Relaxed structures from a DFT study of S on Sb's site at the Sb core of the 90° Shockley partial in GaSb (F-43m)

They can include metastable forms and reference structures, such as a clean host or a free molecule. Learned potentials proposed many of the starting structures, and made any amorphous part.

The defect in the dipole's cell (Ga288SSb287, charge +1), relaxed in r2SCAN:
576
Lattice="21.2393 -21.3152 0.0118 23.7565 21.3152 -0.032 0 0 17.3492" pbc="T T T"
Sb 22.12 -18.205 0.009
Ga 24.598 -17.304 0.012
Sb 16.969 -14.642 0.006
Sb 24.486 -14.645 0.01
Ga 19.476 -13.752 0.012
Ga 26.953 -13.706 0.006
Sb 11.873 -11.116 0.016
Sb 19.435 -11.089 0.01
Sb 26.919 -11.063 0.005
Ga 21.942 -10.21 0.009
Sb 21.967 -7.551 0.014
Sb 29.43 -7.541 0.002
Ga 24.47 -6.664 0.013
Ga 9.307 -6.626 0.015
Ga 16.971 -6.65 0.004
Sb 9.216 -3.957 0.017
Sb 17.092 -3.985 0.001
Sb 24.57 -4.008 0.022
Sb 31.956 -3.957 0
Ga 4.156 -3.106 0.013
Ga 19.642 -3.112 0.01
Ga 27.067 -3.115 0.018
Sb 19.992 -0.462 0.011
Sb 27.336 -0.469 0.013
Ga 1.238 0.45 0.023
Ga 22.503 0.455 0
Sb 22.852 3.101 0.008
Sb 38.352 3.053 -0.008
Sb 15.519 3.238 0.005
Ga 33.058 3.845 0.03
Ga 25.379 4 0.008
Ga 40.842 4.013 -0.017
Ga 17.998 4.055 0.006
Sb 33.085 6.556 0.008
Sb 18.071 6.689 0.008
Sb 25.504 6.66 0.005
Ga 28.03 7.532 0.008
Ga 35.614 7.496 -0.016
Ga 20.557 7.562 0.001
Sb 13.12 10.201 -0.017
Sb 20.58 10.21 0
Sb 28.069 10.199 0
Ga 15.611 11.055 0.019
Ga 23.069 11.103 -0.007
Ga 30.586 11.086 0.007
Sb 15.582 13.691 0.048
Sb 23.029 13.762 -0.016
Sb 30.56 13.76 -0.008
Ga 18.059 14.574 -0.022
Ga 25.524 14.648 -0.016
Sb 25.416 17.31 -0.026
Ga 20.413 18.177 -0.026
Ga 34.478 -3.224 0.141
Sb 3.778 -0.447 0.093
Ga 8.597 0.436 0.08
Ga 14.944 0.677 0.339
Sb 34.988 -0.648 0.597
Ga 12.655 0.666 1.345
Sb 37.614 -0.651 1.884
Sb 13.223 -3.862 2.009
Sb 11.874 3.157 2.031
Sb 30.625 -11.085 2.15
Sb 33.099 -7.616 2.143
Ga 13.168 -6.555 2.097
Ga 38.001 -3.262 2.143
Ga 15.848 -3.045 2.15
Sb 31.05 -0.496 2.072
Ga 42.536 0.47 2.127
Ga 36.924 3.845 2.149
Ga 7.034 4.063 2.123
Ga 14.288 4.151 2.138
Sb 36.878 6.557 2.147
Ga 9.418 7.6 2.105
Sb 21.663 17.285 2.14
Ga 24.134 18.187 2.142
Sb 18.39 -18.195 2.17
Ga 20.878 -17.293 2.178
Sb 20.747 -14.639 2.176
Sb 28.186 -14.613 2.156
Ga 15.648 -13.802 2.174
Ga 23.24 -13.753 2.175
Sb 15.643 -11.112 2.17
Sb 23.195 -11.096 2.174
Ga 10.619 -10.176 2.188
Ga 18.165 -10.212 2.181
Ga 25.685 -10.199 2.177
Ga 33.119 -10.248 2.151
Sb 10.633 -7.474 2.178
Sb 18.2 -7.537 2.191
Sb 25.708 -7.547 2.177
Ga 20.726 -6.662 2.186
Ga 28.203 -6.665 2.17
Sb 5.461 -3.972 2.191
Sb 20.844 -3.997 2.199
Sb 28.292 -4.012 2.172
Ga 23.367 -3.1 2.192
Ga 30.789 -3.144 2.202
Ga 7.968 -3.025 2.228
Sb 23.653 -0.445 2.199
Ga 18.891 0.446 2.214
Ga 5.085 0.459 2.246
Ga 26.173 0.47 2.184
Sb 4.596 3.105 2.17
Sb 19.149 3.102 2.18
Sb 26.619 3.101 2.176
Ga 29.211 3.919 2.153
Ga 21.647 3.996 2.181
Sb 29.299 6.604 2.16
Sb 21.768 6.654 2.173
Sb 14.349 6.764 2.173
Ga 31.841 7.479 2.19
Ga 16.85 7.56 2.177
Ga 24.268 7.554 2.173
Sb 16.855 10.194 2.183
Sb 24.31 10.216 2.166
Sb 31.868 10.181 2.171
Ga 19.336 11.082 2.169
Ga 26.818 11.103 2.166
Sb 19.296 13.73 2.16
Sb 26.794 13.77 2.158
Ga 21.773 14.63 2.155
Ga 29.302 14.674 2.163
Sb 23.794 20.85 2.151
Ga 35.587 -6.801 2.254
Sb 35.554 -4.174 2.33
Sb 16.399 -0.426 2.251
Sb 34.276 2.989 2.266
Sb 7.673 -0.359 2.414
Ga 33.524 0.417 2.524
Sb 12.666 -0.376 3.877
Ga 12.07 -2.976 4.229
Sb 41.247 -0.465 4.225
Ga 29.879 0.43 4.247
Ga 38.674 0.448 4.153
Ga 10.674 4.111 4.231
Sb 22.128 -18.203 4.346
Sb 16.966 -14.652 4.337
Sb 24.477 -14.652 4.345
Ga 19.475 -13.761 4.342
Ga 26.956 -13.762 4.341
Sb 19.441 -11.098 4.343
Sb 26.902 -11.116 4.341
Ga 14.387 -10.165 4.328
Ga 21.948 -10.214 4.343
Ga 29.385 -10.245 4.326
Sb 21.983 -7.554 4.345
Sb 29.376 -7.613 4.337
Sb 14.405 -7.469 4.305
Ga 31.877 -6.84 4.333
Ga 24.485 -6.656 4.345
Sb 31.872 -4.227 4.339
Sb 39.218 -4.07 4.335
Sb 24.603 -3.999 4.347
Ga 4.127 -3.121 4.348
Ga 27.109 -3.107 4.343
Sb 27.377 -0.454 4.334
Ga 1.258 0.459 4.324
Sb 15.437 3.111 4.287
Sb 38.319 3.09 4.3
Sb 8.202 3.229 4.326
Ga 17.927 3.982 4.342
Ga 25.393 4.007 4.347
Ga 40.84 4.002 4.296
Sb 18.04 6.637 4.344
Sb 10.652 6.743 4.261
Sb 25.518 6.669 4.34
Ga 20.531 7.527 4.34
Ga 28.05 7.535 4.329
Ga 35.626 7.497 4.327
Ga 13.125 7.617 4.336
Sb 13.109 10.244 4.335
Sb 20.566 10.181 4.334
Sb 28.096 10.214 4.327
Ga 23.056 11.085 4.336
Ga 30.616 11.13 4.33
Sb 23.019 13.744 4.326
Sb 30.623 13.822 4.324
Ga 18.055 14.597 4.332
Ga 25.514 14.63 4.326
Sb 25.397 17.291 4.314
Ga 20.414 18.197 4.297
Ga 24.604 -17.302 4.351
Sb 11.879 -11.115 4.35
Ga 16.948 -6.611 4.357
Ga 9.388 -6.508 4.355
Sb 17.035 -3.936 4.372
Sb 9.411 -3.794 4.358
Ga 19.606 -3.089 4.365
Sb 3.765 -0.459 4.35
Sb 19.956 -0.438 4.447
Ga 15.148 0.437 4.402
Ga 22.495 0.456 4.403
Sb 30.436 3.048 4.365
Sb 22.865 3.103 4.351
Ga 33.059 3.884 4.446
Sb 33.091 6.581 4.394
Ga 15.62 11.036 4.358
Sb 15.601 13.662 4.385
Ga 34.289 -3.29 4.5
Ga 8.786 0.662 4.684
Sb 33.783 -0.7 4.993
Ga 11.068 0.652 5.698
Sb 31.164 -0.657 6.294
Sb 37.692 -0.502 6.38
Ga 42.5 0.455 6.404
Sb 11.822 3.144 6.379
Ga 9.425 7.585 6.449
Sb 18.36 -18.206 6.503
Ga 20.856 -17.307 6.512
Sb 20.735 -14.649 6.516
Sb 28.183 -14.607 6.526
Ga 23.231 -13.765 6.516
Ga 15.7 -13.747 6.506
Sb 15.67 -11.074 6.494
Sb 23.186 -11.106 6.516
Sb 30.627 -11.093 6.494
Ga 10.623 -10.176 6.519
Ga 18.189 -10.197 6.51
Ga 25.675 -10.214 6.508
Ga 33.116 -10.239 6.525
Sb 25.696 -7.564 6.515
Sb 33.105 -7.614 6.532
Sb 10.633 -7.478 6.521
Sb 18.225 -7.532 6.507
Ga 20.748 -6.656 6.513
Ga 28.19 -6.701 6.511
Ga 13.165 -6.557 6.494
Sb 28.256 -4.058 6.519
Sb 5.434 -4.007 6.508
Sb 20.876 -3.997 6.514
Sb 13.211 -3.863 6.483
Ga 30.748 -3.256 6.493
Ga 37.964 -3.169 6.481
Ga 7.93 -3.052 6.507
Ga 23.405 -3.1 6.521
Sb 23.751 -0.451 6.536
Ga 26.267 0.47 6.53
Sb 4.594 3.118 6.51
Sb 19.126 3.093 6.519
Sb 26.624 3.113 6.52
Ga 14.302 4.022 6.469
Ga 21.639 3.985 6.515
Ga 29.181 3.983 6.516
Ga 37.039 3.98 6.51
Ga 7.045 4.073 6.523
Sb 21.763 6.647 6.512
Sb 29.289 6.65 6.514
Sb 36.949 6.65 6.494
Sb 14.322 6.675 6.492
Ga 16.818 7.524 6.51
Ga 24.269 7.54 6.51
Ga 31.823 7.534 6.533
Sb 16.844 10.164 6.523
Sb 24.308 10.202 6.504
Sb 31.861 10.217 6.51
Ga 19.329 11.057 6.499
Ga 26.821 11.072 6.503
Sb 19.3 13.704 6.487
Sb 26.786 13.742 6.493
Ga 21.768 14.638 6.488
Ga 29.289 14.643 6.488
Sb 21.664 17.3 6.471
Ga 24.138 18.201 6.478
Sb 23.808 20.866 6.457
Ga 35.598 -6.801 6.559
Sb 35.567 -4.174 6.606
Ga 15.801 -3.007 6.562
Sb 7.339 -0.434 6.614
Ga 4.861 0.456 6.555
Ga 18.661 0.452 6.606
Sb 34.521 3.049 6.606
Sb 16.061 -0.344 6.75
Ga 35.253 0.47 6.844
Sb 11.063 -0.41 8.21
Ga 38.903 0.426 8.526
Sb 14.442 -7.515 8.641
Sb 39.219 -4.102 8.623
Ga 11.715 -3.007 8.555
Sb 27.558 -0.461 8.632
Sb 41.391 -0.468 8.608
Ga 10.688 4.094 8.564
Sb 10.642 6.723 8.618
Ga 18.056 14.572 8.647
Sb 25.415 17.31 8.649
Ga 20.413 18.18 8.639
Sb 22.119 -18.205 8.684
Ga 24.596 -17.306 8.687
Sb 16.971 -14.639 8.681
Sb 24.484 -14.647 8.685
Ga 19.478 -13.749 8.686
Ga 26.951 -13.71 8.682
Sb 11.881 -11.101 8.691
Sb 19.44 -11.085 8.685
Sb 26.917 -11.068 8.681
Ga 14.402 -10.195 8.667
Ga 21.949 -10.203 8.685
Ga 29.409 -10.195 8.663
Sb 29.428 -7.55 8.681
Sb 21.982 -7.542 8.688
Ga 24.489 -6.652 8.687
Ga 31.921 -6.681 8.699
Ga 9.306 -6.627 8.69
Ga 16.978 -6.644 8.679
Sb 9.214 -3.957 8.693
Sb 17.1 -3.98 8.676
Sb 24.616 -3.992 8.694
Sb 31.968 -4.034 8.705
Ga 4.155 -3.106 8.689
Ga 19.651 -3.106 8.686
Ga 27.131 -3.099 8.697
Sb 20.016 -0.458 8.692
Ga 30.154 0.419 8.664
Ga 1.235 0.45 8.7
Ga 22.539 0.451 8.689
Sb 8.266 3.115 8.662
Sb 22.865 3.1 8.688
Sb 30.487 3.067 8.657
Sb 38.349 3.056 8.665
Sb 15.515 3.242 8.679
Ga 33.087 3.902 8.728
Ga 25.394 3.998 8.692
Ga 40.842 4.013 8.654
Ga 17.994 4.06 8.682
Sb 33.102 6.596 8.686
Sb 18.068 6.694 8.684
Sb 25.51 6.657 8.686
Ga 28.043 7.509 8.7
Ga 35.63 7.518 8.662
Ga 13.126 7.579 8.661
Ga 20.554 7.566 8.676
Sb 13.112 10.211 8.676
Sb 20.578 10.213 8.675
Sb 28.075 10.183 8.683
Ga 15.612 11.039 8.689
Ga 23.067 11.106 8.669
Ga 30.587 11.084 8.686
Sb 15.585 13.669 8.716
Sb 23.028 13.763 8.659
Sb 30.559 13.758 8.668
Ga 25.524 14.647 8.658
Ga 34.479 -3.264 8.821
Sb 3.776 -0.448 8.769
Ga 8.595 0.436 8.757
Ga 14.937 0.681 9.015
Sb 35.011 -0.679 9.249
Ga 12.65 0.667 10.021
Sb 37.624 -0.67 10.556
Sb 13.223 -3.861 10.682
Sb 11.872 3.159 10.707
Sb 18.386 -18.196 10.844
Sb 28.186 -14.611 10.833
Sb 15.652 -11.103 10.845
Sb 23.199 -11.093 10.85
Sb 30.623 -11.081 10.83
Ga 13.169 -6.554 10.771
Ga 28.214 -6.65 10.849
Ga 38.02 -3.28 10.81
Ga 15.848 -3.044 10.821
Ga 26.32 0.448 10.823
Ga 42.516 0.467 10.8
Sb 4.595 3.105 10.846
Ga 36.938 3.869 10.828
Ga 7.033 4.064 10.799
Ga 14.286 4.152 10.813
Sb 36.894 6.574 10.824
Sb 21.767 6.657 10.846
Ga 9.416 7.603 10.783
Ga 24.268 7.554 10.848
Sb 24.31 10.216 10.841
Ga 19.333 11.085 10.842
Ga 26.818 11.102 10.84
Sb 19.292 13.732 10.833
Sb 26.793 13.769 10.832
Ga 21.769 14.634 10.828
Ga 29.301 14.673 10.839
Sb 21.656 17.289 10.812
Ga 24.128 18.19 10.814
Sb 23.781 20.851 10.824
Ga 20.875 -17.293 10.853
Sb 20.747 -14.638 10.851
Ga 15.658 -13.791 10.85
Ga 23.24 -13.751 10.85
Ga 10.622 -10.173 10.865
Ga 18.172 -10.204 10.856
Ga 25.689 -10.192 10.853
Ga 33.113 -10.233 10.855
Sb 33.089 -7.6 10.88
Sb 10.633 -7.473 10.854
Sb 18.209 -7.53 10.864
Sb 25.719 -7.539 10.854
Ga 35.593 -6.829 10.92
Ga 20.737 -6.655 10.858
Sb 5.458 -3.973 10.867
Sb 20.863 -3.99 10.868
Sb 28.331 -3.996 10.865
Ga 23.392 -3.094 10.857
Ga 30.834 -3.119 10.895
Ga 7.966 -3.025 10.903
Sb 31.203 -0.479 10.929
Sb 16.398 -0.425 10.92
Sb 23.751 -0.446 10.858
Ga 18.89 0.449 10.881
Ga 5.083 0.459 10.922
Sb 34.317 3.022 10.933
Sb 19.149 3.105 10.852
Sb 26.653 3.093 10.851
Ga 29.248 3.888 10.892
Ga 21.646 3.999 10.851
Sb 29.315 6.585 10.865
Sb 14.348 6.766 10.851
Ga 31.849 7.483 10.878
Ga 16.848 7.563 10.853
Sb 16.852 10.196 10.862
Sb 31.871 10.183 10.851
Sb 35.59 -4.216 10.987
Sb 7.671 -0.36 11.09
Ga 33.746 0.428 11.26
Sb 12.664 -0.377 12.55
Ga 38.65 0.437 12.842
Ga 12.07 -2.977 12.902
Sb 41.231 -0.467 12.905
Ga 10.673 4.112 12.906
Sb 10.652 6.743 12.937
Sb 22.127 -18.201 13.021
Ga 24.604 -17.298 13.025
Sb 16.967 -14.654 13.013
Sb 24.479 -14.646 13.02
Ga 19.475 -13.761 13.018
Ga 26.959 -13.752 13.017
Sb 11.881 -11.115 13.026
Sb 19.442 -11.098 13.018
Sb 26.91 -11.102 13.018
Ga 14.389 -10.164 13.003
Ga 21.949 -10.213 13.018
Ga 29.392 -10.22 13.005
Sb 21.985 -7.553 13.02
Sb 29.387 -7.583 13.02
Sb 14.406 -7.468 12.978
Ga 24.486 -6.655 13.02
Ga 16.949 -6.609 13.029
Ga 9.388 -6.509 13.031
Sb 39.22 -4.075 13.016
Sb 24.602 -4.001 13.021
Sb 17.037 -3.934 13.041
Sb 9.411 -3.795 13.033
Ga 4.122 -3.12 13.022
Ga 19.609 -3.087 13.028
Ga 27.106 -3.111 13.025
Sb 3.759 -0.458 13.024
Sb 27.429 -0.47 13.04
Ga 1.25 0.459 12.997
Ga 22.515 0.452 13.037
Sb 15.437 3.108 12.958
Sb 22.867 3.102 13.016
Sb 38.318 3.085 12.979
Sb 8.202 3.23 13.001
Ga 17.925 3.985 13.013
Ga 25.397 3.997 13.012
Ga 40.836 3.998 12.974
Sb 18.038 6.64 13.02
Sb 25.52 6.663 13.01
Ga 20.529 7.53 13.013
Ga 28.048 7.541 13.007
Ga 35.628 7.497 13.004
Ga 13.126 7.614 13.016
Sb 13.113 10.24 13.02
Sb 20.564 10.184 13.007
Sb 28.094 10.218 13.002
Ga 15.62 11.041 13.04
Ga 23.053 11.088 13.008
Ga 30.616 11.13 13.008
Sb 23.016 13.747 12.998
Sb 30.623 13.822 13
Ga 18.055 14.595 13.009
Ga 25.51 14.634 12.997
Sb 25.391 17.295 12.987
Ga 20.412 18.197 12.975
Ga 31.858 -6.708 13.05
Sb 31.935 -4.072 13.079
Ga 34.412 -3.174 13.119
Sb 19.969 -0.438 13.101
Ga 15.147 0.435 13.071
Sb 30.485 2.981 13.115
Ga 33.097 3.867 13.141
Sb 33.098 6.569 13.072
Sb 15.599 13.667 13.068
Ga 29.977 0.322 13.18
Ga 8.786 0.662 13.358
Sb 33.722 -0.707 13.602
Ga 11.068 0.652 14.371
Sb 37.707 -0.512 15.093
Ga 42.493 0.452 15.081
Sb 11.823 3.142 15.053
Ga 14.306 4.014 15.143
Ga 9.427 7.589 15.124
Sb 21.661 17.3 15.15
Sb 23.804 20.867 15.132
Sb 18.359 -18.207 15.18
Ga 20.855 -17.307 15.188
Sb 20.737 -14.648 15.191
Sb 28.185 -14.603 15.2
Ga 23.233 -13.76 15.191
Ga 15.697 -13.75 15.181
Sb 15.668 -11.077 15.168
Sb 23.19 -11.101 15.191
Sb 30.63 -11.087 15.167
Ga 10.621 -10.179 15.194
Ga 18.186 -10.199 15.183
Ga 25.68 -10.2 15.183
Ga 33.114 -10.222 15.198
Sb 33.106 -7.592 15.198
Sb 10.633 -7.48 15.196
Sb 18.22 -7.535 15.181
Sb 25.701 -7.547 15.193
Ga 35.597 -6.77 15.239
Ga 20.742 -6.66 15.185
Ga 28.197 -6.67 15.191
Ga 13.164 -6.559 15.167
Sb 5.433 -4.005 15.181
Sb 20.863 -4 15.184
Sb 28.264 -4.02 15.206
Sb 13.212 -3.864 15.156
Ga 37.974 -3.172 15.169
Ga 7.93 -3.052 15.18
Ga 23.387 -3.105 15.188
Ga 15.802 -3.008 15.233
Ga 30.706 -3.022 15.194
Sb 23.711 -0.455 15.195
Ga 4.861 0.457 15.227
Ga 26.211 0.468 15.179
Sb 4.595 3.12 15.184
Sb 19.124 3.091 15.188
Sb 26.614 3.108 15.19
Ga 21.636 3.983 15.18
Ga 29.172 3.989 15.191
Ga 37.035 3.971 15.188
Ga 7.045 4.076 15.197
Sb 21.761 6.646 15.181
Sb 36.948 6.641 15.169
Sb 14.328 6.665 15.164
Sb 29.285 6.653 15.187
Ga 16.819 7.528 15.188
Ga 24.266 7.539 15.178
Ga 31.824 7.524 15.206
Sb 16.844 10.17 15.204
Sb 24.306 10.202 15.174
Sb 31.862 10.21 15.185
Ga 19.33 11.058 15.176
Ga 26.815 11.083 15.171
Sb 19.3 13.705 15.165
Sb 26.782 13.75 15.163
Ga 21.767 14.639 15.164
Ga 29.288 14.646 15.162
Ga 24.134 18.202 15.155
Sb 35.566 -4.146 15.271
S 30.765 -0.638 15.254
Sb 7.339 -0.433 15.288
Ga 18.663 0.45 15.263
Sb 34.538 3.008 15.286
Sb 16.062 -0.346 15.416
Ga 35.226 0.4 15.429
Sb 11.065 -0.41 16.884
Ga 11.717 -3.007 17.229
Ga 29.861 0.342 17.197
Ga 38.923 0.431 17.212
Ga 10.69 4.093 17.238
Ga 14.394 -10.204 17.341
Ga 29.413 -10.189 17.335
Sb 14.436 -7.522 17.315
Ga 31.908 -6.628 17.335
Sb 39.217 -4.102 17.315
Sb 41.404 -0.471 17.295
Sb 30.44 2.985 17.299
Sb 8.267 3.115 17.336
Sb 10.645 6.722 17.29
Ga 13.131 7.57 17.328
